## hexagonal Pd₂Ge
vdW-DF-cx results
formation energy from the elements: -0.56 eV/atom